Calculated properties

## adsorbed BN(C(CH₃)(NCH(CH₃)₂))(CH(CH₃)₂) on cobalt (0001)
rev-vdW-DF2 results
minimum bond length from adsorbed-species boron to surface cobalt: 1.92 Å
minimum bond length from adsorbed-species nitrogen to surface cobalt: 2.02 Å
B–N bond length in the adsorbate: 1.45 Å
longest nitrogen-carbon bond length in the adsorbate: 1.49 Å
r_max(C–C), adsorbate-internal bonds: 1.53 Å

## BBB/CoAl(110) with mixed Al/Co termination
rev-vdW-DF2 results
minimum bond length from adsorbed-species boron to surface cobalt: 1.88 Å
minimum bond length from adsorbed-species boron to surface aluminum: 2.44 Å
boron–boron bond length in the adsorbate: 1.60 Å